Simulation summary

Within HSE, tetragonal Mg$_2$CdZnS$_4$ in I-42m is found to have a lowest zone-centre optic mode frequency (negative when imaginary) of 81.46 cm⁻¹. Within GGA-PBEsol, monoclinic MgAs$_2$O$_6$ in C2/m is found to have a lowest zone-centre optic mode frequency (negative when imaginary) of 88.50 cm⁻¹, a mean clamped-ion dielectric constant of 3.474 and a static refractive index n(0) averaged over directions of 1.864. Within r²SCAN, orthorhombic BaTiO$_3$ in Amm2 (under +2.25% shear between [001] and [010]) is found to have a lowest zone-centre optic mode frequency (negative when imaginary) of -70.92 cm⁻¹, a mean clamped-ion dielectric constant of 5.296 and a static refractive index n(0) averaged over directions of 2.301. As measured, unstrained BaTiO3 (P4mm) has an electronic permittivity of 5.8 (square of refractive index). As measured, unstrained BaTiO3 (orthorhombic, Amm2) has a refractive index of 2.395 (at 589 nm, least principal value). Within GGA-PBEsol, monoclinic Cd$_2$Zr$_3$O$_8$ in C2/m (-2.4% strain along [001], no Poisson relaxation) is found to have a lowest zone-centre optic mode frequency (negative when imaginary) of 86.28 cm⁻¹, a mean clamped-ion dielectric constant of 4.562 and a static refractive index n(0) averaged over directions of 2.136. rhombohedral Cd$_2$Zn$_3$Te$_5$ in R3m was studied in GGA-PBEsol, where its lowest zone-centre optic mode frequency (negative when imaginary) equals 23.09 cm⁻¹. Within SevenNet-l3i5 (machine-learned potential), MgZn2Ga2O6 in R3m is found to have a lowest zone-centre optic mode frequency (negative when imaginary) of 56.80 cm⁻¹. Within optPBE-vdW, hexagonal WC in P-6m2 is found to have a lowest zone-centre optic mode frequency (negative when imaginary) of 556.5 cm⁻¹. tetragonal Nb$_2$Mn in I4/mmm was studied in PET-OMat-S (machine-learned potential), where its lowest zone-centre optic mode frequency (negative when imaginary) equals 180.5 cm⁻¹. tetragonal TaVWRu in P4mm (-4.5% strain along [110], no Poisson relaxation) was studied in r²SCAN, where its lowest zone-centre optic mode frequency (negative when imaginary) equals 121.1 cm⁻¹. orthorhombic In$_3$Al$_2$As$_2$P$_3$ in Imm2 was studied in GGA-PBEsol, where its lowest zone-centre optic mode frequency (negative when imaginary) equals 45.15 cm⁻¹, its directionally averaged lattice thermal conductivity κ$_L$ at 300 K equals 15.02 W/mK and its isotopically pure lattice thermal conductivity κ$_{pure}$ at 300 K, averaged over x, y and z equals 15.04 W/mK. hexagonal Zn$_4$Pt$_2$InAl in P-6m2 was studied in PET-OMAD-S (machine-learned potential), where its lowest zone-centre optic mode frequency (negative when imaginary) equals 29.87 cm⁻¹. GaPTe2 in R-3m was studied in GGA-PBEsol, where its lowest zone-centre optic mode frequency (negative when imaginary) equals -112.0 cm⁻¹, its reflectance R at λ = 589 nm equals 83.64 %, its refractive index at a wavelength of 589 nm equals 1.996, its imaginary refractive index (589 nm) equals 6.311, its refractive index at a wavelength of 193 nm equals 1.535 and its imaginary refractive index (193 nm) equals 1.977. Within PET-OMat-S (machine-learned potential), hexagonal Au$_5$Si in P-62m is found to have a lowest zone-centre optic mode frequency (negative when imaginary) of -70.99 cm⁻¹. Within GGA-PBEsol, trigonal HfTi$_2$GeC$_4$ in P3m1 is found to have a lowest zone-centre optic mode frequency (negative when imaginary) of 75.70 cm⁻¹. B3N2P in I-4m2 (at 6 GPa) was studied in PET-MAD-S 1.6 (machine-learned potential), where its lowest zone-centre optic mode frequency (negative when imaginary) equals 377.3 cm⁻¹. Within HSE06+D3(BJ), orthorhombic CuGeO$_3$ (biaxially strained by -0.5% in the (001) plane) (remark: not the ground state) is found to have a lowest zone-centre optic mode frequency (negative when imaginary) of 56.31 cm⁻¹. tetragonal RbNaMgCl$_4$ in I4mm was studied in PET-OMat-S (machine-learned potential), where its lowest zone-centre optic mode frequency (negative when imaginary) equals -71.65 cm⁻¹. Within GGA-PBEsol, Zr3Rh2AuAl3 in P-62m is found to have a lowest zone-centre optic mode frequency (negative when imaginary) of 102.8 cm⁻¹, a phonon contribution to the basal-plane electrical resistivity at 300 K of 178.4 uOhm cm, a c-axis resistivity due to electron-phonon scattering at 300 K of 14.00 uOhm cm, an electron-phonon coupling strength λ of 0.276 and a mean free path of electrons at 300 K of 10.01 nm. hexagonal MoRuGe in P-6m2 was studied in HSE12s, where its lowest zone-centre optic mode frequency (negative when imaginary) equals 104.9 cm⁻¹. orthorhombic BaSrMgAs$_2$ in Cmc2$_1$ (P = 2 GPa) was studied in r²SCAN, where its lowest zone-centre optic mode frequency (negative when imaginary) equals 67.13 cm⁻¹, its mean clamped-ion dielectric constant equals 7.819 and its static refractive index n(0) averaged over directions equals 2.796. ScIrGa2 in Cmcm was studied in PET-OMat-S (machine-learned potential), where its lowest zone-centre optic mode frequency (negative when imaginary) equals 70.00 cm⁻¹. orthorhombic BrF$_5$ in Cmc2$_1$ was studied in DFT-LDA, where its lowest zone-centre optic mode frequency (negative when imaginary) equals -49.48 cm⁻¹. tetragonal MoCoAl$_2$ in P4/mmm was studied in SevenNet-l3i5 (machine-learned potential) (remark: not the ground state; doubtful: it relaxed to a cell whose proportions differ from the given one's by over 8%), where its lowest zone-centre optic mode frequency (negative when imaginary) equals 76.18 cm⁻¹. orthorhombic Cs$_4$Au$_2$PBi in Amm2 was studied in GGA-PBEsol, where its lowest zone-centre optic mode frequency (negative when imaginary) equals 23.37 cm⁻¹.